Compound; Symmetry; System; Theory; Result
ClSbSe; C2/m; -; r2SCAN+rVV10; volume 28.1 Å3/atom
Cs2ZrBr5I; I4mm; -; HSE06; "a-axis length 8.007 Å; unit cell dimension c 11.31 Å; crystallographic density Dx 4.046 g cm⁻³; avg. NN distance rNN 2.959 Å"
Ca3Ti2O7; I4/mmm; on the lattice of Sr3Ti2O7; HSE06; "avg. NN distance rNN 2.100 Å; average distance from the Ca site to its first coordination shell 2.710 Å"
CuGaMgSr; R3m; -; PBEsol; "in-plane ρ0 × λ (⊥ c) 11.38 10⁻¹⁶ Ω m²; bulk resistivity × MFP, c direction 24.73 10⁻¹⁶ Ω m²; Poisson's ratio (Hill) 0.270; longitudinal acoustic velocity (polycrystalline average) 3.964 km s⁻¹; aggregate shear-wave velocity VS 2.225 km s⁻¹; Debye temperature from elastic wave velocities 256.5 K"